HfTi3O8 (hafnium titanium oxide) [P-4m2] was studied in revPBE, where its volume equals 10.8 Å³ per atom.

BIn4P5 [Cm] (-2% (001) biaxial strain) was studied in PBE+D3(BJ), where its calculated band gap equals 0.40 eV.